First-principles data

r2SCAN+rVV10 gives orthorhombic WOCl3 (tungsten oxytrichloride) (Immm) an average volume per atom of 22.3 Å³/atom.